the aqueous cleavage of the Ti-N bond of TiF3-NHTi(OH)3 (a cluster model of the oxidised surface of a nitride of Ti) by HCl, 3 further explicit waters, etchant at 1 mol/L, its parts already together, a path on which the metal first binds the new group by ωB97M-V/SMD//B3LYP-D4 (remark: this method missed its lab check; the change with temperature is unreliable; the metal has fewer neighbors than in many solids, so may react far more easily than its film; the metal may hold too few waters; ωB97M-V's barriers on metals are below measured ones; forms with a further bridge, which can be much lower, were left out) -> Gibbs free energy barrier at 80 °C (largest rise from the reactants or any preceding minimum) 37.5 kJ mol⁻¹, decadic logarithm of the Eyring–Polanyi rate per bond in s⁻¹ at 80 °C with the pre-formed etchant complex at 1 mol dm⁻³ 7.3
decomposition of surface-bound CH₃CH(CH₃)OH to surface-bound CH₃CH(CH₂)OH and H on Ru(0001) with 11.8 coadsorbed F atoms per nm², in-plane cell area 1.02 nm² by harmonic transition-state theory on rev-vdW-DF2 (remark: this method missed its lab check on clean surfaces' barriers; the barrier may be too high, as the path starts above the reactants' lowest state; may be too fast, as any rise to the separated fragments isn't counted) -> log10 of the forward rate coefficient in s⁻¹ at 200 °C -1.7, log10 of the forward rate coefficient in s⁻¹ at 300 °C 0.7, log10 of the forward rate coefficient in s⁻¹ at 400 °C 2.4
oxygen vacancy with incorporated selenium near the interface between amorphous SiO₂ and the amorphous InGaZnO₄ beneath it, 0.8 Å from interface 1 on the amorphous InGaZnO₄ side by DFT-HSE06 (remark: one site in one model) -> total spin magnetisation in charge state 0 0.00 μB, Se–Si bond length, the shortest bond of the Se atom, in charge state 0 2.256 Å, net atomic charge on the Se atom from IAO population analysis, charge state 0 -0.33 e
H interstitial in amorphous In-Ga-O (In:Ga = 1:1), N = 180 atoms, sample 4, E_F − E_CBM = 0, with respect to ½H₂ by DFT-HSE06 (remark: a learned potential made the glass; the activation energy is too high, to judge by measurements) -> ΔE_f(min) + ΔE_m(long-range) for charge state +1 0.23 eV
Si(100)-(2×1), with one NH2 and one H on each dimer, and every NH2 on the same side of the row, N atom (in N2, which has no bond to the surface; bonded to N; one of 2 alike) of reacted N2O (split into N2 (with no bond to the surface) and O (on Si)), coverage 0.85 per nm² by r²SCAN on r²SCAN+rVV10 geometries (remark: other products may be lower; less sure, as electrons probably drifted into a level that the hole pulls down; a charge-transfer final state, so the main line may lie higher) -> final-state Bader charge of N, including the core-hole charge -0.65 e, Bader electrons gained by the adsorbate upon core-hole creation (overestimates the charge transfer) 0.69
WCl₅ on GaN(0001) with 75% of top Ga sites capped by OH and 25% by H₂O, coverage 0.95 × 10¹⁴ cm⁻², molecular state by HSE06-D3//r²SCAN+rVV10 (remark: not checked against measurements; the slab has an unscreened polarization field; the surface is metastable, as it has a lower form; at best metastable, as a reacted form is lower in r2SCAN+rVV10; a bond of the surface opens) -> adsorption energy (negative if bound) -2.38 eV
isolated slab with 6 metal-atom layers built from bulk P21/c ZrO₂ in the (111) orientation, clean surfaces, 2 Gd substituting for Zr and 1 O vacancy per 49 Å² cell, dopants in the subsurface (second) cation layer by r²SCAN+rVV10 (remark: this method missed its lab check) -> segregation energy referenced to dopants in the middle of the film (negative when segregation is favored) -0.586 eV per Gd
SrF₂ (111) surface, reaction Sr(NMe2)* + F* → Sr vacancy + SrF(NMe2)(g) at a top Sr atom (originally bonded to 7 F), surface area of 1.29 nm² per cell by r²SCAN+rVV10 (remark: not checked against measurements) -> energy to desorb the etch product 6.26 eV
α-cristobalite SiO2(101) with 4.9 single silanols per nm², etch step (*O)2SiCl2 + HCl(g) → (*O)SiCl3 + *OH (HCl breaking the Si-O back bond; once the site has reacted with 1 HCl), 1.63 nm² cell by RPBE//r²SCAN+rVV10 (remark: not checked against measurements) -> binding energy of the reactant to the surface (negative if bound) -0.10 eV, product energy relative to the separated reactants 1.09 eV, product energy relative to the separated reactants at the best site found 0.19 eV
diffusion of the Al self-interstitial along the coincidence interface of NiAl(110) with N-terminated wurtzite AlN(000-1), coincidence-site match of 8:11 surface cells, θ = 12.4°, AlN strain 3.7%, -2.7% by DFT-r2SCAN (remark: this method missed its lab check; an idealized interface; the defect's lowest form includes an antisite, and might come apart) -> point-defect segregation energy from bulk NiAl (negative if exothermic) -5.29 eV
a-InZnO (In:Zn = 1:3), Zn atom (bonded to 4 O; 3.46 Å from the defect) at an O vacancy with one H 2.1 Å away (charge -1; as H on metal; the missing O was bonded to 2 In and 2 Zn; the metals nearest to the vacant site are Zn at 1.7 Å, In at 2.0 Å, Zn at 2.3 Å, In at 2.6 Å and Zn at 2.6 Å) by DFT-r2SCAN (remark: not checked against measurements; a learned potential made the glass; it may ionize in a larger cell; metals trap two of the electrons, and in HSE06 such forms are almost never as stable as charge +1; without the cell's charged background, about 0.2 eV higher per unit of positive charge; with the core hole its sign may differ) -> ΔE_B(Zn 1s, initial state) with respect to the pristine-film Zn average -0.19 eV, Zn 1s BE shift (initial state only, same atom, defective minus pristine) 0.01 eV
zinc blende GaP, Si_Ga–Zn_Ga, charge 0, atom: P with 1 Si at 2.26 Å, 2 Ga at 2.38 Å and 1 Zn at 2.39 Å, 2.3 Å from the defect by DFT-r2SCAN -> QTAIM atomic charge of P in the ground state -1.06 e, change in P Bader charge relative to the perfect crystal -0.26 e
cubic AlOs (Pm3̄m, cubic), free-standing [100] NW (diameter 0.83 nm), 12-atom Al₆Os₆ repeat unit by DFT-r2SCAN -> proportion of bulk bonds up to 3.12 Å long missing from the unrelaxed as-cut structure 31 %, fraction of undercoordinated atoms in the ideal bulk-cut structure 83 %
pristine Rh(111), band of the rock of CH3 bonded to Si (mixed with the antisymmetric Si-C stretch of CH3 bonded to Si; the lower in wavenumber of 2 such; 3 modes per cell) at the reacting site after the step SiMe3(NMe2) → SiMe3* + NMe2*, in-plane cell area of 1.0 nm² by r²SCAN+rVV10 (remark: such values missed their lab check in r2SCAN+rVV10; the product may have lower forms) -> lowest harmonic normal-mode frequency within the band 661 1/cm, upper end of the band's harmonic frequency range 723 1/cm
orthorhombic IrSi (Pnma, orthorhombic), vacancy-mediated migration of Ca, replacing silicon, paired with a silicon vacancy, b the shortest and c the longest axis by PBEsol on r²SCAN geometries (remark: the same calculation in r2SCAN missed its lab check; the whole cell distorts, so it may depend on the cell's size; may not be converged with the cell's size; an upper bound) -> Q at fixed vacancy concentration 0.55 eV
amorphous In-Zn oxide (In:Zn = 1:2), In atom (bonded to 6 O; to 5 O without the defect; 2.78 Å from the defect) at interstitial H (charge +1; as a hydroxyl; nearest metals Zn at 2.3 Å, In at 2.5 Å, In at 2.6 Å, In at 2.8 Å and In at 2.9 Å) by HSE06 on r²SCAN geometries (remark: such values missed their lab check, which had only other elements; a learned potential made the glass) -> C_Q(¹¹⁵In) -361 MHz